With r2SCAN ΔSCF on r2SCAN+rVV10 geometries, we obtain for a surface Zn atom (bonded to 3 O, and to C of the adsorbate; 1.5 Å below the adsorbate-free surface's top heavy atom) beside intact adsorbed MgCp2 on pristine am-InGaZnO4 surface (coverage 0.86 per nm²) (remark: its lab check passed, but had no case like this; one small patch, and a learned potential made the glass; partly dissociated, with a bond stretched by over 18%; at best metastable, as a reacted form is lower) a zinc 2p3/2 core-electron binding energy shift (ΔCEBE) from the same level in the substrate of 0.22 eV, a Zn 2p3/2 initial-state shift vs. the substrate line of 0.41 eV and a final-state term of ΔEB(Zn 2p3/2) relative to the substrate peak of -0.19 eV.

With PBEsol ΔSCF on r2SCAN+rVV10 geometries, we obtain for a surface Zn atom (bonded to 3 O and F, and to O of the adsorbate; 2.5 Å below the adsorbate-free surface's top heavy atom) beside reacted HCOOH (split into CHO2 (on Zn) and H (on O)) on fluorinated wurtzite ZnO(10-10), with 11.9 F per nm² (coverage 0.75 per nm²) (remark: its lab check passed, but had no case like this; the surface is metastable, as it has a lower form; other products may be lower) a zinc 2p3/2 core-electron binding energy shift (ΔCEBE) from the same level in the substrate of 0.43 eV.